Calculations on a (100) film of TiIrO4 (about 10 Å thick ({110} on the underlying tetragonal axes)) with PBEsol yield a vacuum work function of 5.9 eV. With PBEsol+D3(BJ), we obtain for the (110) surface of rock-salt ZnO (Fm-3m) (9.1 Å film) a vacuum work function of 5.3 eV. Measurements on ZnO (P63mc) find a work function of 4.6 eV (catalyst support, n-type). With PBEsol, we obtain for a (001) slab of NiCoGeSi (slab thickness of about 9 Å, indexed in the ordered cell, Co atoms nearest the surface replaced with Ru) a vacuum work function of 4.5 eV. With PBE, we obtain for a (11$\bar{2}$0) slab of CuEuO$_{2}$ (R$\bar{3}$m, no. 166) (3.7 Å thick film) a vacuum work function of 4.3 eV. With PBE, we obtain for the (100) surface of PdNiGe (P4/nmm) (7.2 Å film) a vacuum work function of 4.4 eV. With r2SCAN, we obtain for a (1 1 0) slab of gamma-AlTi (P4/mmm, no. 123) (4.0 Å thick film) a vacuum work function of 4.0 eV. With RPBE, we obtain for the (11-20) surface of WTiN2 (P-3m1) (8.6 Å film) a vacuum work function of 3.4 eV. Calculations on a 2D form of 2H-NbS$_{2}$ (thickness of 2 layers) with optB88-vdW yield a vacuum work function of 6.4 eV. Calculations on a (1 0 0) slab of AlMnY (P4/nmm, no. 129) (8.4 Å thick film) with LDA yield a vacuum work function of 3.4 eV. Calculations on a (11$\bar{2}$0) slab of GaTi$_{2}$ (P6$_{3}$/mmc, no. 194) (9.0 Å thick film) with PBEsol yield a vacuum work function of 4.4 eV. With PBE+D3, we obtain for tellurium on the phosphorus site (Te$_{P}$) (site 1 of 3) in a sheet of GeP (site fraction 1/18) (remark: doubtful) a vacuum work function of 4.0 eV. Calculations on a (1 1 0) slab of B2 RuTi (12.9 Å thick film) with PBE yield a vacuum work function of 4.6 eV.